Crystal & Space group & System & measured & Method & Result \\
\hline
NbMoSSe3 & P3m1 & +2% uniaxial strain along [1-100] & - & DFT-LDA & D(E) averaged from about 0.2 eV below to about 0.2 eV above EF 0.473 states/eV per atom \\
Ta5NbN3 & #8 & +2% biaxial strain parallel to (001), zero out-of-plane strain & - & GGA-PBE & D(E) averaged from about 0.2 eV below to about 0.2 eV above EF 0.383 states/eV per atom; elastic strain energy 19.42 meV atom⁻¹; avg. in-plane stress (+ = tension) 11.33 GPa \\
SnSi4C & P3m1 & - & - & SCAN & D(E) averaged from about 0.2 eV below to about 0.2 eV above EF 0.163 states/eV per atom \\
Pd3Mn & #221 & with the lattice vectors of Ni3Mn & unstrained Pd3Mn (long-period Cu3Au-type superlattice, I4/mmm): ordered moment 4.1 μB (powder, for Mn, neutron diffraction) & DFT-LDA & D(E) averaged from about 0.2 eV below to about 0.2 eV above EF 0.983 states/eV per atom; spin polarization around the Fermi energy 50.10 %; highest spin magnetic moment among all atomic sites 3.022 μB \\